| Formula | Symmetry | System | Functional | Remark | Result |
|---|---|---|---|---|---|
| Au₄Ga₃Bi₃ | P3m1, No. 156 | (0001) biaxial strain, ε∥ = +1%, ε⊥ = 0 | DFT-HSE06 | - | density of states within about 0.2 eV of the Fermi level 0.346 states/eV per atom; energy relative to the unstrained cell 2.373 meV/atom; mean in-plane stress, positive in tension 1.565 GPa |
| La₂MnPt₃As₄ | P4̄m2, No. 115 | moments aligned ferromagnetically | DFT-HSE06 | doubtful: it includes the strain energy of another functional's geometry | formation energy -1.09 eV per atom |